DFT results

Formula	Space group	Method	Energy of the lowest competing structure found in a search relative to this crystal [meV per atom]
Be3BO4	P-42m	a search for other structures (HSE06, from learned potentials' guesses)	42
Cr2Ho2O7	I4_1/a	a search for other structures (r2SCAN+U, from learned potentials' guesses)	-4